First-principles data

binary-encounter-Bethe (BEB) theory on Hartree-Fock orbitals with an ωB97M-V threshold predicts that gaseous Ta(NH2)3 (name: triamidotantalum) (remark: not checked against measurements; Hartree-Fock's electronic state may differ from DFT's) has a total EI cross section (50 eV) of 13.5 Å², a total EI cross section (70 eV) of 13.9 Å², a total EI cross section (100 eV) of 13.3 Å², a total EI cross section (200 eV) of 10.5 Å², a total EI cross section (500 eV) of 6.13 Å² and a total EI cross section (1000 eV) of 3.71 Å². binary-encounter-Bethe (BEB) theory on Hartree-Fock orbitals with an ωB97M-V threshold predicts that gaseous Ni(CO)3(PH3) (name: tricarbonyl(phosphine)nickel) (remark: not checked against measurements; its ionization threshold is unsure; Hartree-Fock's electronic state may differ from DFT's) has a total EI cross section (50 eV) of 12.3 Å², a total EI cross section (70 eV) of 14.0 Å², a total EI cross section (100 eV) of 14.5 Å², a total EI cross section (200 eV) of 12.9 Å², a total EI cross section (500 eV) of 8.39 Å² and a total EI cross section (1000 eV) of 5.33 Å². binary-encounter-Bethe (BEB) theory on Hartree-Fock orbitals with an ωB97M-V threshold gives gaseous IrCp(PMe3) (name: (cyclopentadienyl)(trimethylphosphine)iridium) (remark: not checked against measurements; Hartree-Fock's electronic state may differ from DFT's) a total EI cross section (50 eV) of 28.9 Å², a total EI cross section (70 eV) of 30.2 Å², a total EI cross section (100 eV) of 29.1 Å², a total EI cross section (200 eV) of 22.9 Å², a total EI cross section (500 eV) of 13.3 Å² and a total EI cross section (1000 eV) of 8.05 Å². binary-encounter-Bethe (BEB) theory on Hartree-Fock orbitals with an ωB97M-V threshold gives gaseous Bi(SH)2 (name: bis(sulfanyl)bismuth) (remark: not checked against measurements) a total EI cross section (50 eV) of 13.0 Å², a total EI cross section (70 eV) of 12.9 Å², a total EI cross section (100 eV) of 11.8 Å², a total EI cross section (200 eV) of 8.60 Å², a total EI cross section (500 eV) of 4.72 Å² and a total EI cross section (1000 eV) of 2.78 Å². binary-encounter-Bethe (BEB) theory on Hartree-Fock orbitals with an ωB97M-V threshold gives gaseous InMe(NCO) (name: (isocyanato)(methyl)indium) (remark: not checked against measurements) a total EI cross section (50 eV) of 10.0 Å², a total EI cross section (70 eV) of 10.9 Å², a total EI cross section (100 eV) of 10.9 Å², a total EI cross section (200 eV) of 9.10 Å², a total EI cross section (500 eV) of 5.63 Å² and a total EI cross section (1000 eV) of 3.50 Å². binary-encounter-Bethe (BEB) theory on Hartree-Fock orbitals with an ωB97M-V threshold gives gaseous InMe(hfac) (name: (hexafluoroacetylacetonato)(methyl)indium) (remark: not checked against measurements) a total EI cross section (50 eV) of 17.5 Å², a total EI cross section (70 eV) of 20.3 Å², a total EI cross section (100 eV) of 21.3 Å², a total EI cross section (200 eV) of 19.0 Å², a total EI cross section (500 eV) of 12.3 Å² and a total EI cross section (1000 eV) of 7.81 Å². binary-encounter-Bethe (BEB) theory on Hartree-Fock orbitals with an ωB97M-V threshold gives gaseous Ir(Me-amd)(C2H4) (name: (N,N'-dimethylacetamidinato)(ethylene)iridium) (remark: not checked against measurements; Hartree-Fock's electronic state may differ from DFT's) a total EI cross section (50 eV) of 25.6 Å², a total EI cross section (70 eV) of 27.0 Å², a total EI cross section (100 eV) of 26.3 Å², a total EI cross section (200 eV) of 20.9 Å², a total EI cross section (500 eV) of 12.3 Å² and a total EI cross section (1000 eV) of 7.49 Å². binary-encounter-Bethe (BEB) theory on Hartree-Fock orbitals with an ωB97M-V threshold predicts that gaseous B(OMe)2 (name: dimethoxoboron) (remark: not checked against measurements) has a total EI cross section (50 eV) of 9.01 Å², a total EI cross section (70 eV) of 9.90 Å², a total EI cross section (100 eV) of 9.93 Å², a total EI cross section (200 eV) of 8.22 Å², a total EI cross section (500 eV) of 4.98 Å² and a total EI cross section (1000 eV) of 3.06 Å².